{"compound": "Rh₃NiGa₂", "space_group": "P3̄m1", "system": "-3% uniaxial strain parallel to [11̄00]", "method": "PBEsol+DMFT", "largest paramagnetic-state d-shell local moment at long times [μ_B]": 0.566, "instantaneous d-shell moment (maximum over sites) [μ_B]": 1.187, "quasiparticle mass enhancement": 1.827}
{"compound": "CoV", "space_group": "Pm-3m", "system": "+1% uniaxial strain along [110], other dimensions held", "method": "PBEsol+DMFT", "largest paramagnetic-state d-shell local moment at long times [μ_B]": 0.755, "instantaneous d-shell moment (maximum over sites) [μ_B]": 1.962, "quasiparticle mass enhancement": 2.073}
{"compound": "TiSnPtSe6", "space_group": "R3", "system": "at 1 GPa", "method": "PBEsol+DMFT", "largest paramagnetic-state d-shell local moment at long times [μ_B]": 0.078, "instantaneous d-shell moment (maximum over sites) [μ_B]": 1.428}
{"compound": "FeNi4Zn2Sn", "space_group": "P4/mmm", "system": "on the lattice of FeIr4Zn2Sn", "method": "PBEsol+DMFT", "largest paramagnetic-state d-shell local moment at long times [μ_B]": 2.691, "instantaneous d-shell moment (maximum over sites) [μ_B]": 2.839}
{"compound": "Co₂CuSi₂", "space_group": "R3m", "method": "PBEsol+DMFT", "largest paramagnetic-state d-shell local moment at long times [μ_B]": 0.117, "instantaneous d-shell moment (maximum over sites) [μ_B]": 1.330, "quasiparticle mass enhancement": 1.267}
{"compound": "Sc₃Ag₃VSe₈", "space_group": "R3̄m", "method": "PBEsol+DMFT", "largest paramagnetic-state d-shell local moment at long times [μ_B]": 1.569, "instantaneous d-shell moment (maximum over sites) [μ_B]": 2.173, "quasiparticle mass enhancement": 2.446}
{"compound": "FeCoSe₃", "space_group": "Cmc2₁", "method": "PBEsol+DMFT", "largest paramagnetic-state d-shell local moment at long times [μ_B]": 0.275, "instantaneous d-shell moment (maximum over sites) [μ_B]": 1.562, "quasiparticle mass enhancement": 1.453}
{"compound": "Mn₂NiPdAl₄", "space_group": "Pmmm", "system": "biaxially strained by +1.5% in the (001) plane", "method": "PBEsol+DMFT", "largest paramagnetic-state d-shell local moment at long times [μ_B]": 2.276, "instantaneous d-shell moment (maximum over sites) [μ_B]": 2.773}
{"compound": "MgMn₂Hg₂Te₅", "space_group": "Imm2", "system": "in the MgCd₂Hg₂Te₅ lattice", "method": "PBEsol+DMFT", "largest paramagnetic-state d-shell local moment at long times [μ_B]": 4.835, "instantaneous d-shell moment (maximum over sites) [μ_B]": 4.853}
{"compound": "V₃GaC", "space_group": "Pm3̄m", "system": "in the Ti₃GaC lattice", "method": "PBEsol+DMFT", "largest paramagnetic-state d-shell local moment at long times [μ_B]": 0.732, "instantaneous d-shell moment (maximum over sites) [μ_B]": 2.006, "quasiparticle mass enhancement": 1.733}
{"compound": "Co₂Cu₇", "space_group": "P3̄1m", "system": "in the Co₂Pt₇ lattice", "method": "PBEsol+DMFT", "largest paramagnetic-state d-shell local moment at long times [μ_B]": 1.722, "instantaneous d-shell moment (maximum over sites) [μ_B]": 1.900}
{"compound": "NiTiSb2O8", "space_group": "Cmmm", "method": "PBEsol+DMFT", "largest paramagnetic-state d-shell local moment at long times [μ_B]": 1.857, "instantaneous d-shell moment (maximum over sites) [μ_B]": 1.899}